Simulation summary

formula; system; functional; remark; result
α-quartz SiO2(0001) with 9.7 geminal silanols per nm²; etch step (*O)2SiF2 + FNO(g) → (*O)SiF3 + *ONO (FNO breaking the Si-O back bond), 1.44 nm² cell; transition-state theory on RPBE//r2SCAN+rVV10; "r2SCAN+rVV10 missed its lab check on barriers; a lower path may exist"; "log base 10 of the number of barrier crossings per second per open site from the gas at 25 °C and 1 Torr -26.2; log base 10 of the number of barrier crossings per second per open site from the gas at 250 °C and 1 Torr -14.8; log base 10 of the number of barrier crossings per second per open site from the gas at 600 °C and 1 Torr -8.6"
clean Si(001)-2×1; reaction Si3H8(g) → SiH(SiH3)2* + H* (dissociative adsorption) at the two atoms of one dimer (bare Si and bare Si), 2.36 nm² cell; transition-state theory on r2SCAN+rVV10; this method missed its lab check on barriers; "decadic logarithm of the rate per available site in 1/s, from the gas phase over the barrier, at 1 Torr and 400 °C 3.9; decadic logarithm of the rate per available site in 1/s, from the gas phase over the barrier, at 1 Torr and 600 °C 3.2; decadic logarithm of the rate per available site in 1/s, from the gas phase over the barrier, at 1 Torr and 800 °C 2.8; decadic logarithm of the rate per available site in 1/s, from the gas phase over the barrier, at 1 Torr and 1000 °C 2.6; log10 of the surface reaction rate constant in s⁻¹, starting from the adsorbed state, at 400 °C 10.5; log10 of the surface reaction rate constant in s⁻¹, starting from the adsorbed state, at 600 °C 10.9"
Ge(100)-(2×1):Cl with one Cl on each dimer atom; "etch step (*Ge)2GeCl2 + Cl(g) → (*Ge)GeCl3 + *Ge• (Cl• breaking the Ge-Ge back bond; once the site has reacted with 1 Cl2), surface unit cell of 1.28 nm²"; transition-state theory on HSE06-D3(BJ)//r2SCAN+rVV10; "this method missed its lab check on barriers; includes the strain of a crowded layer; semilocal DFT tends to lower or remove radicals' barriers; the path was followed in a higher electronic state; without the halogen atom's spin-orbit coupling"; "log10 of the rate in s⁻¹ at which a free site reacts over the barrier with the gas at 1 Torr, 25 °C 4.7; log10 of the rate in s⁻¹ at which a free site reacts over the barrier with the gas at 1 Torr, 250 °C 4.2; log10 of the rate in s⁻¹ at which a free site reacts over the barrier with the gas at 1 Torr, 600 °C 4.0"
clean 2×1 surface of pseudomorphic Si0.5Ge0.5(001) with the Si in-plane lattice parameter (in-plane strain −2.0%); reaction Si2H6(g) → Si2H5* + H* (dissociative adsorption) at the two atoms of one dimer (bare Si and bare Si), surface cell area 2.36 nm²; transition-state theory on r2SCAN+rVV10; "this method missed its lab check on barriers; one random arrangement of the alloy"; "decadic logarithm of the rate per available site in 1/s, from the gas phase over the barrier, at 1 Torr and 400 °C 4.0; decadic logarithm of the rate per available site in 1/s, from the gas phase over the barrier, at 1 Torr and 600 °C 3.3; decadic logarithm of the rate per available site in 1/s, from the gas phase over the barrier, at 1 Torr and 800 °C 3.0; decadic logarithm of the rate per available site in 1/s, from the gas phase over the barrier, at 1 Torr and 1000 °C 2.8; log10 of the surface reaction rate constant in s⁻¹, starting from the adsorbed state, at 400 °C 10.8; log10 of the surface reaction rate constant in s⁻¹, starting from the adsorbed state, at 600 °C 11.0"